DFT results

Calculations on a (0001) slab of FeCo2 (space group P-3m1) (6.2 Å film) with DFT-LDA yield a DOS near EF (about ±0.2 eV) of 2.769 states/eV per atom and a maximum spin magnetic moment on a single atom of 0.000 Bohr magnetons.

Calculations on the (001) surface of PdAu2 (space group I4/mmm) (18.1 Å film) with WC (remark: doubtful: the k-mesh, or the interpolation on it, may be too coarse) yield a DOS near EF (about ±0.2 eV) of 0.407 states/eV per atom.